{"formula": "the gas-phase reaction BiH2(NMe2) → BiH + HNMe2", "xc": "r²SCAN-D4//PBE0-D3(BJ)", "remark": "not checked against measurements; the products need a change of spin", "enthalpy of activation at 298 K (one step) [kJ/mol]": 123.7}
{"formula": "the aqueous cleavage of the Si-Si bond of SiH2(OH)-SiH2F (a cluster model of silicon) by OH⁻", "case": "3 further explicit waters, etchant at 1 mol/L, associative path", "xc": "ωB97M-V/SMD//B3LYP-D4", "remark": "this method missed its lab check", "electronic energy of the post-reactive complex measured from the reactants at infinite separation [kJ/mol]": -172.7}
{"formula": "gas-phase reaction GeH3Br⁻ → GeH3⁻ + Br", "xc": "ωB97M-V//ωB97X-D3(BJ)", "remark": "not checked against measurements", "E_diss at 0 K [eV]": 2.20}
{"formula": "cubic GaAs", "case": "vacancy on the gallium sublattice, total magnetic moment 1 μB for q = -2 and 0 μB for q = -3", "xc": "HISS", "remark": "this method missed its lab check", "(2-/3-) CTL above the VBM [eV]": 0.93, "(2-/3-) CTL below the CBM [eV]": 0.78}
{"formula": "In-doped rocksalt AlN with 25% of the cation sites substituted", "case": "zero external stress, random alloy modelled by one Al36In12N48 SQS", "xc": "r2SCAN", "remark": "the same calculation in r2SCAN+rVV10 missed its lab check", "relative energy with respect to the wurtzite phase [meV per formula unit]": 561.2}
{"formula": "protolytic elimination of CH4 from Al(CH3)3 + HCl to form Al(CH3)2Cl in the gas phase", "xc": "ωB97X-D3(BJ)", "reaction entropy change ΔS at 298 K and a pressure of 1 bar [J/(mol K)]": -4.2, "ΔZPE of reaction [kJ/mol]": 12.0}
{"formula": "bare W(110)", "case": "reaction MoO2Cl2 → MoO2Cl2* (between the inhibitors) at a full inhibitor layer of butylphosphonic acid (bound by BuPO3H2 → PC4H10O3* + ½ H2; 5.4 per nm²), less one molecule per cell,, 1.48 nm² cell", "xc": "r²SCAN+rVV10", "remark": "not checked against measurements; the adsorbed precursor is ionized, so this holds only at about one per cell; the inhibitors move aside, over an unknown barrier; the reference layer relaxed to a lower form; the top may be a constrained point on the way into the layer", "ETS − EIS, with the adsorbed state as initial state (IS) [eV]": 0.64}
{"formula": "amorphous Ga-Zn oxide (Ga:Zn = 1:5)", "xc": "HSE06", "remark": "a learned potential made the glass", "Ga contribution to the valence band maximum [%]": 0, "Zn contribution to the valence band maximum [%]": 19, "O contribution to the valence band maximum [%]": 80}
{"formula": "amorphous ternary oxide containing indium and gallium in a mole ratio of 1 to 1", "case": "O atom (bonded to 2 In and 1 Ga at 1.90 to 2.14 Å), undefected host, quenched structure no. 2", "xc": "LAK on r²SCAN geometries", "remark": "such values missed their lab check; a learned potential made the glass", "C_Q(¹⁷O) [MHz]": 5.61}
{"formula": "gaseous Hf(NH2NH)Cl3", "xc": "ωB97X-D3(BJ)", "dipole moment μ [D]": 5.49}
{"formula": "decomposition of adsorbed cyclo[CH(SiI)CHCHCHCH] to adsorbed cyclo[CH(Si)CHCHCHCH] and adsorbed I on Si-terminated RhSi(011) (MnP structure type, cell axes b < a < c)", "xc": "harmonic transition-state theory on optB88-vdW//rev-vdW-DF2", "remark": "the same calculation in rev-vdW-DF2 missed its lab check on barriers; the saddle has no imaginary mode on a rigid slab", "log10 kf(200 °C) in s⁻¹": 7.7, "log10 kf(300 °C) in s⁻¹": 8.6, "log10 kf(400 °C) in s⁻¹": 9.2, "log10 kb (s⁻¹ per site, unit coverages) at 300 °C": 11.0}
{"formula": "gas-phase reaction B(OMe)3 → BH(OMe)2 + HCHO", "xc": "PBE0-D3(BJ)", "transition-state imaginary wavenumber (magnitude) [cm-1]": 641, "length of the C-H bond being cleaved at the first-order saddle point [Å]": 1.600, "length of the B-O bond being cleaved at the first-order saddle point [Å]": 1.905, "B-H distance of the forming bond at the TS [Å]": 1.284}
{"formula": "bare Mo(110) surface", "case": "one impact of a neutral 15 eV Ar atom, incident along the normal, aimed at a point 0.1 Å from the middle of the widest gap between the top atoms, on a line that passes 1.56 Å from Mo at the top and 1.72 Å from Mo at the top, slab at 0 K", "xc": "r²SCAN molecular dynamics", "remark": "one trajectory, not a mean", "maximum depth d_max of Ar below the topmost host atom (negative above it) [Å]": -0.66, "r_min(projectile–Mo) over the trajectory [Å]": 1.90, "maximum recoil energy Er,max of Mo slab atoms [eV]": 2.72}
{"formula": "wurtzite ZnO co-doped with Li (8.33% of cation sites) and Al (8.33% of cation sites)", "case": "fully relaxed, single Zn40Li4Al4O48 SQS, single domain", "xc": "LDA", "remark": "not checked against measurements", "elastic tensor component C11 [GPa]": 207, "elastic tensor component C12 [GPa]": 123, "elastic tensor component C13 [GPa]": 107, "elastic tensor component C33 [GPa]": 206, "elastic tensor component C44 [GPa]": 38}
{"formula": "dissociation of adsorbed CH3NHCH into adsorbed CH3NHC and H on Ru(10-11)", "xc": "harmonic transition-state theory on optB88-vdW//rev-vdW-DF2", "remark": "the same calculation in rev-vdW-DF2 missed its lab check on barriers", "log10 kf(200 °C) in s⁻¹": 10.0, "log10 kf(300 °C) in s⁻¹": 10.7, "log10 kf(400 °C) in s⁻¹": 11.1, "log10 kb (s⁻¹ per site, unit coverages) at 300 °C": 4.4}
{"formula": "β-Ga2O3", "case": "arsenic replacing gallium, Wyckoff position 4i, 6-fold coordinated by O, average bond length 2.00 Å", "xc": "HSE06", "remark": "the host's gap may be too narrow", "(2+/0) CTL above the VBM [eV]": 2.92, "(2+/0) CTL below the CBM [eV]": 1.31}